First-principles data

## cubic MgTiOsSn intermetallic in F-43m
r2SCAN meta-GGA results
ρ: 9.58 g/cm³
E_compound − E_competing phases: 252 meV atom⁻¹
cohesive energy of the solid: 4.69 eV per atom

## trigonal CuInSe2 (copper indium selenide) in P3m1
r2SCAN meta-GGA results
ρ: 6.26 g/cm³
E_compound − E_competing phases: 110 meV atom⁻¹
cohesive energy of the solid: 3.29 eV per atom
experimental value: CuInSe2 (I-42d): density 5.75 g/cm³, cohesive energy 3.239 eV per atom (heat of atomization)

## monoclinic Li2Mn3O6 (lithium manganese oxide) in C2/m
r2SCAN meta-GGA results
ρ: 4.25 g/cm³
E_compound − E_competing phases: 32 meV atom⁻¹
cohesive energy of the solid: 4.86 eV per atom

## NbBr4 in C2/m
r2SCAN meta-GGA results
ρ: 4.43 g/cm³
E_compound − E_competing phases: -11 meV atom⁻¹
cohesive energy of the solid: 3.42 eV per atom
experimental value: NbBr4 (phase not stated): density 4.72 g/cm³